Relaxed structures from a DFT study of the reaction Ru(CO)4* → Ru(CO)3* + CO* on Ru(0001) precovered with 7.9 NH per nm²

They can include metastable forms and reference structures, such as a clean host or a free molecule. Learned potentials proposed many of the starting structures, and made any amorphous part.

A slab (H8N8Ru64), relaxed in rev-vdW-DF2 with the first 32 atoms held:
80
Lattice="10.8425 0 0 -5.4212 9.3898 0 0 0 25" pbc="T T F"
Ru 0 1.565 6
Ru 2.711 1.565 6
Ru 5.421 1.565 6
Ru 8.132 1.565 6
Ru -1.355 3.912 6
Ru 1.355 3.912 6
Ru 4.066 3.912 6
Ru 6.777 3.912 6
Ru -2.711 6.26 6
Ru 0 6.26 6
Ru 2.711 6.26 6
Ru 5.421 6.26 6
Ru -4.066 8.607 6
Ru -1.355 8.607 6
Ru 1.355 8.607 6
Ru 4.066 8.607 6
Ru 1.355 0.783 8.138
Ru 4.066 0.783 8.138
Ru 6.777 0.783 8.138
Ru 9.487 0.783 8.138
Ru 0 3.13 8.138
Ru 2.711 3.13 8.138
Ru 5.421 3.13 8.138
Ru 8.132 3.13 8.138
Ru -1.355 5.477 8.138
Ru 1.355 5.477 8.138
Ru 4.066 5.477 8.138
Ru 6.777 5.477 8.138
Ru -2.711 7.825 8.138
Ru 0 7.825 8.138
Ru 2.711 7.825 8.138
Ru 5.421 7.825 8.138
Ru 8.141 1.557 10.247
Ru 1.355 3.893 10.234
Ru -1.365 8.616 10.234
Ru 4.086 8.621 10.25
Ru -0.013 1.565 10.299
Ru 2.713 1.561 10.275
Ru 5.402 1.56 10.268
Ru -1.343 3.906 10.271
Ru 4.047 3.914 10.271
Ru 6.783 3.912 10.259
Ru -2.711 6.271 10.264
Ru -0.002 6.262 10.267
Ru 2.708 6.257 10.261
Ru 5.418 6.275 10.271
Ru -4.063 8.607 10.267
Ru 1.353 8.6 10.261
Ru 6.752 0.84 12.342
Ru 5.404 3.171 12.308
Ru -1.431 5.434 12.326
Ru 4.136 5.447 12.32
Ru 6.779 5.448 12.32
Ru 8.114 3.21 12.39
Ru 1.354 5.551 12.435
Ru 0.064 7.797 12.434
Ru 2.66 7.767 12.434
Ru 4.132 0.788 12.462
Ru -0.026 3.176 12.47
Ru 2.766 3.175 12.462
Ru -2.696 7.759 12.462
Ru 5.419 7.76 12.458
Ru 1.359 0.781 12.586
Ru 9.435 0.807 12.563
N -0.043 1.645 13.737
N 2.851 1.633 13.702
N 7.949 1.687 13.676
N 1.377 4.011 13.658
N -4.056 8.461 13.709
N -1.276 8.547 13.663
N 4.011 8.492 13.677
N 1.352 7.046 13.771
H 2.873 1.635 14.73
H 7.946 1.722 14.702
H 1.38 4.013 14.684
H -4.061 8.434 14.736
H -1.269 8.542 14.69
H 3.99 8.466 14.704
H -0.055 1.674 14.767
H 1.355 7.042 14.798
